{"formula": "Zn₂STe", "sg": "P4̄m2", "case": "-1.5% equibiaxial strain in (110)", "xc": "DFT-PBE", "lowest optical phonon at the zone centre (negative if imaginary) [cm⁻¹]": 66.32}
{"formula": "InCl3", "case": "sheet", "xc": "DFT-r2SCAN", "ionization energy [eV]": 8.56}